Calculated properties

| Crystal | Space group | Method | Powder d [pm/V] | Largest d with pump and harmonic polarised alike [pm/V] | Miller ratio [pm/V] |
|---|---|---|---|---|---|
| CoAl3O6 | R3 | r²SCAN | 5.36 | 9.44 | 0.172 |